Simulation summary

Q: What does r2SCAN on r2SCAN+rVV10 geometries give for a freestanding ZrO2 membrane with (101) faces and 6 cation layers, derived from the tetragonal P42/nmc polymorph (indexed on a 3.6 × 3.6 × 5.2 Å cell, with 2 H2O taken up on each face, doped with 2 La for Zr and 1 O vacancy per 45 Å² cell, dopants in the outermost cation layer) (remark: the same calculation in r2SCAN+rVV10 missed its lab check; includes a lasting rearrangement of the host)?
A: The La segregation energy with respect to the middle of the slab (negative values favour segregation) is -0.663 eV per La.

Task: estimate the r2SCAN+rVV10 result for a substrate-free TiO2 film (tetragonal rutile, P42/mnm) with (110) orientation and 6 layers of cations (2 × 1 lateral supercell, no passivation, La_Ti ×2 and V_O ×1 per 38 Å² cell, dopants in the outermost cation plane) (remark: this method missed its lab check).
Answer: La segregation energy with respect to the middle of the slab (negative values favour segregation) -0.470 eV per La